Simulation summary

According to r2SCAN-D4//ωB97X-D3(BJ), the loss of AsH3 from BCl(AsH3) to give BCl in the gas phase (remark: not checked against measurements; the neutral has a lower form) has a dissociation energy at 0 K of 0.08 eV.
At the B3LYP-D4/C-PCM level, intermediate 2 of the Si(NH2)3-NHSiF3 + HF reaction (Si–N cleavage, aqueous, silicon nitride cluster model) (3 further explicit waters, etchant at 1 mol/L, associative path; at this point: adduct) shows a distance between the central Si and the leaving N of 1.743 Å, a Si–F distance to the incoming group of 1.724 Å and a new bond–leaving group bond angle of 89 degrees.
At the a collision-limit estimate on ωB97M-V//PBE0-D3(BJ) level, the gas-phase reaction [BaF2]2 → 2 BaF2 (remark: not checked against measurements) shows a log₁₀ of the upper-bound high-pressure-limit rate coefficient in s⁻¹ at 200 °C of -7.8, a log₁₀ of the upper-bound high-pressure-limit rate coefficient in s⁻¹ at 300 °C of -3.3 and a log₁₀ of the upper-bound high-pressure-limit rate coefficient in s⁻¹ at 400 °C of -0.1.
At the r²SCAN level, the P6₃mc phase of GaN with 2.08% of its gallium atoms replaced by magnesium (9.2×10²⁰ cm⁻³) (neutral dopants in a periodic supercell, undoped r2SCAN lattice parameters, without SOC) (remark: not checked against measurements) shows an E_VBM − EF of 0.120 eV and a depth of the Fermi level below the CBM of 2.477 eV.